Calculated properties

Q: What does hybrid DFT (HSE06) give for tetraarsenic trisulfide (As4S3) in P2_1/m?
A: The computed minimum vertical gap between the valence and conduction bands is 2.98 eV.

Task: estimate the DFT (r2SCAN) result for Cs3AsO in Cm.
Answer: density 4.52 g/cm3, energy above the lowest-energy combination of other phases 26 meV per atom and crystal binding energy relative to isolated atoms 2.53 eV/atom